DFT results

* magnesium hydrogen selenite (P21/c): DFT (r2SCAN) percent change of axes for 1 percent of volume (a) 0.30, percent change of axes for 1 percent of volume (b) 0.47, percent change of axes for 1 percent of volume (c) 0.24
* chalcopyrite copper aluminium diselenide: DFT (r2SCAN) percent change of axes for 1 percent of volume (a) 0.35, percent change of axes for 1 percent of volume (c) 0.30
* AgCu2F6 (C2/m): DFT (r2SCAN) percent change of axes for 1 percent of volume (a) 0.00, percent change of axes for 1 percent of volume (b) 0.17, percent change of axes for 1 percent of volume (c) 0.82
* InAlO3 (R-3): DFT (r2SCAN) percent change of axes for 1 percent of volume (a) 0.30, percent change of axes for 1 percent of volume (c) 0.39
* Be2(BO3)(OH)·H2O (P1): r2SCAN+rVV10 percent change of axes for 1 percent of volume (a) 0.10, percent change of axes for 1 percent of volume (b) 0.11, percent change of axes for 1 percent of volume (c) 0.80
* Nb4V2Si5 (Ibam): DFT (r2SCAN) percent change of axes for 1 percent of volume (a) 0.32, percent change of axes for 1 percent of volume (b) 0.31, percent change of axes for 1 percent of volume (c) 0.37
* SrCoO3 (R-3m): r2SCAN+U percent change of axes for 1 percent of volume (a) 0.34, percent change of axes for 1 percent of volume (c) 0.31
* Ga3AlO6 (R-3): DFT (r2SCAN) percent change of axes for 1 percent of volume (a) 0.31, percent change of axes for 1 percent of volume (c) 0.39
* BaGa2B2O7 (Cmcm): DFT (r2SCAN) percent change of axes for 1 percent of volume (a) 0.35, percent change of axes for 1 percent of volume (b) 0.15, percent change of axes for 1 percent of volume (c) 0.50
* Bi2Se2S (R-3m): r2SCAN+rVV10 percent change of axes for 1 percent of volume (a) 0.15, percent change of axes for 1 percent of volume (c) 0.70
* MgP6N12H4 (Cmce): DFT (r2SCAN) percent change of axes for 1 percent of volume (a) 0.31, percent change of axes for 1 percent of volume (b) 0.25, percent change of axes for 1 percent of volume (c) 0.45
* TiMo2AlC2 (P63/mmc): DFT (r2SCAN) percent change of axes for 1 percent of volume (a) 0.32, percent change of axes for 1 percent of volume (c) 0.35
* HfVSi (P4/nmm): DFT (r2SCAN) percent change of axes for 1 percent of volume (a) 0.35, percent change of axes for 1 percent of volume (c) 0.30
* ErCu2Ge2 (I4/mmm): DFT (r2SCAN) percent change of axes for 1 percent of volume (a) 0.35, percent change of axes for 1 percent of volume (c) 0.30
* GaZr4N3 (P63/mmc): DFT (r2SCAN) percent change of axes for 1 percent of volume (a) 0.31, percent change of axes for 1 percent of volume (c) 0.38
* hafnium pentatelluride (Cmcm): r2SCAN+rVV10 percent change of axes for 1 percent of volume (a) 0.15, percent change of axes for 1 percent of volume (b) 0.64, percent change of axes for 1 percent of volume (c) 0.21